Simulation summary

UB2C (space group Pmma), (001) surface, 12.2 Å film by HSE06 hybrid DFT => density of electronic states g(E) within roughly 0.2 eV on either side of the Fermi level 0.590 states/eV per atom
Hf2Ni4ZnGa, slab model of the (10-10) surface, approximately 10 Å thick by DFT-LDA => density of electronic states g(E) within roughly 0.2 eV on either side of the Fermi level 0.572 states/eV per atom
(001)-oriented orthorhombic Ir2Rh surface (space group Immm), film 8.1 angstroms in thickness by r2SCAN meta-GGA => density of electronic states g(E) within roughly 0.2 eV on either side of the Fermi level 1.281 states/eV per atom
SrCa5Mg4 (space group P4/mmm), (110) surface, 8.4 Å film by DFT (PBEsol) => density of electronic states g(E) within roughly 0.2 eV on either side of the Fermi level 1.054 states/eV per atom
(100)-oriented monoclinic PdGeBi surface (space group C2/m), film 13.1 angstroms in thickness by DFT (PBEsol) => density of electronic states g(E) within roughly 0.2 eV on either side of the Fermi level 0.406 states/eV per atom
(101)-oriented tetragonal Pd3Cu2 surface (space group P4/mmm), film 10.8 angstroms in thickness by HSEsol (remark: doubtful) => density of electronic states g(E) within roughly 0.2 eV on either side of the Fermi level 0.427 states/eV per atom
PtAl2 (platinum dialuminide), slab model of the (311) surface, thickness ≈ 7 Å, In substituted for the outermost Al by DFT-LDA => density of electronic states g(E) within roughly 0.2 eV on either side of the Fermi level 0.536 states/eV per atom
(001)-oriented orthorhombic Ba2SnBi2 surface (space group Immm), film 15.3 angstroms in thickness by HISS => density of electronic states g(E) within roughly 0.2 eV on either side of the Fermi level 0.463 states/eV per atom
(10-10)-oriented hexagonal Ti6CuTe2 surface (space group P-62m), film 18.3 angstroms in thickness by r2SCAN+SOC => density of electronic states g(E) within roughly 0.2 eV on either side of the Fermi level 1.111 states/eV per atom
AuCu2Zn, (100) film, about 8 Å thick by HSE06 hybrid DFT => density of electronic states g(E) within roughly 0.2 eV on either side of the Fermi level 0.241 states/eV per atom
tetragonal ZrInSn2 (space group P4/mmm) by DFT (PBEsol) => density of electronic states g(E) within roughly 0.2 eV on either side of the Fermi level 0.526 states/eV per atom, Fermi-surface average of vF 5.479 10⁵ m/s, polycrystalline shear modulus in the Voigt-Reuss-Hill approximation 33.37 GPa, VRH-averaged elastic modulus E 87.88 GPa, elastic modulus C11 110.7 GPa, elastic modulus C12 69.24 GPa
(101)-oriented tetragonal Nb2Cu surface (space group I4/mcm), film 13.3 angstroms in thickness by r2SCAN meta-GGA => density of electronic states g(E) within roughly 0.2 eV on either side of the Fermi level 1.067 states/eV per atom
(010)-oriented orthorhombic MnPt2Zn8 surface (space group Immm), film 10.5 angstroms in thickness by HSE06 hybrid DFT (remark: not the ground state) => density of electronic states g(E) within roughly 0.2 eV on either side of the Fermi level 0.263 states/eV per atom, maximum atom-resolved spin moment 4.367 μ_B
Pd5Zn4Al (space group P4/mmm) by HSE06 hybrid DFT => density of electronic states g(E) within roughly 0.2 eV on either side of the Fermi level 0.318 states/eV per atom
(10-10)-oriented hexagonal Zr3PtPd2Al3 surface (space group P-62m), film 17.9 angstroms in thickness by r2SCAN meta-GGA => density of electronic states g(E) within roughly 0.2 eV on either side of the Fermi level 0.645 states/eV per atom
(100)-oriented monoclinic Ni5Ge surface (space group C2/m), film 14.7 angstroms in thickness by HSE06 hybrid DFT (remark: doubtful: the run may have ended in a false, metastable or unconverged electronic or spin state) => density of electronic states g(E) within roughly 0.2 eV on either side of the Fermi level 0.244 states/eV per atom, spin polarization near EF -7.24 %, maximum atom-resolved spin moment 0.898 μ_B
(10-11)-oriented rhombohedral Nb3W2Mo2 surface (space group R-3m), film 11.5 angstroms in thickness by optPBE-vdW => density of electronic states g(E) within roughly 0.2 eV on either side of the Fermi level 0.875 states/eV per atom
(110)-oriented cubic SrTl surface (space group Pm-3m), film 17.0 angstroms in thickness by r2SCAN+D3(BJ) => density of electronic states g(E) within roughly 0.2 eV on either side of the Fermi level 0.641 states/eV per atom
(11-20)-oriented rhombohedral CaMgAu2 surface (space group R-3m), film 11.6 angstroms in thickness by DFT (PBEsol) => density of electronic states g(E) within roughly 0.2 eV on either side of the Fermi level 0.406 states/eV per atom
(001)-oriented orthorhombic ZrTa5Mo6 surface (space group Immm), film 20.4 angstroms in thickness by r2SCAN+D3(BJ)+SOC => density of electronic states g(E) within roughly 0.2 eV on either side of the Fermi level 0.855 states/eV per atom
(11-20)-oriented trigonal FeCo4Ni surface (space group P3m1), film 6.1 angstroms in thickness by DFT (PBEsol) => density of electronic states g(E) within roughly 0.2 eV on either side of the Fermi level 1.161 states/eV per atom, spin polarization near EF -68.86 %, maximum atom-resolved spin moment 2.920 μ_B
Y3Te2Se (space group I4/mmm), (110) surface, 11.8 Å film by r2SCAN+SOC => density of electronic states g(E) within roughly 0.2 eV on either side of the Fermi level 0.486 states/eV per atom
(11-20)-oriented trigonal Hf3TiBi2P2 surface (space group P3m1), film 7.5 angstroms in thickness by r2SCAN meta-GGA => density of electronic states g(E) within roughly 0.2 eV on either side of the Fermi level 0.602 states/eV per atom
TiAuAl (space group I4mm), (110) surface, 10.4 Å film by r2SCAN+rVV10 => density of electronic states g(E) within roughly 0.2 eV on either side of the Fermi level 0.721 states/eV per atom
tetragonal MgTaPt2 (space group P4/mmm) by rev-vdW-DF2 => density of electronic states g(E) within roughly 0.2 eV on either side of the Fermi level 0.366 states/eV per atom, Fermi-surface average of vF 6.443 10⁵ m/s
L10 AuCu (space group P4/mmm), (101) surface, 6.6 Å film by WC => density of electronic states g(E) within roughly 0.2 eV on either side of the Fermi level 0.307 states/eV per atom
(110)-oriented cubic ZrRhZnIn surface (space group F-43m), film 6.9 angstroms in thickness by r2SCAN+SOC => density of electronic states g(E) within roughly 0.2 eV on either side of the Fermi level 0.674 states/eV per atom
(100)-oriented orthorhombic TiIn2 surface (space group Cmmm), film 4.2 angstroms in thickness by r2SCAN+SOC => density of electronic states g(E) within roughly 0.2 eV on either side of the Fermi level 1.151 states/eV per atom
(010)-oriented orthorhombic PuNiC2 surface (space group Amm2), film 9.0 angstroms in thickness by rVV10 => density of electronic states g(E) within roughly 0.2 eV on either side of the Fermi level 1.350 states/eV per atom, spin polarization near EF 68.06 %, maximum atom-resolved spin moment 4.572 μ_B
(100)-oriented tetragonal ZrNbGa surface (space group P4/nmm), film 7.6 angstroms in thickness by GAM => density of electronic states g(E) within roughly 0.2 eV on either side of the Fermi level 0.960 states/eV per atom
Hf2TaS4Se2 (space group C2/m), sheet, 3 layers by r2SCAN+SOC => density of electronic states g(E) within roughly 0.2 eV on either side of the Fermi level 0.335 states/eV per atom
Y6In3O2 (space group I4/mmm), (101) surface, 9.1 Å film by r2SCAN+rVV10 => density of electronic states g(E) within roughly 0.2 eV on either side of the Fermi level 0.692 states/eV per atom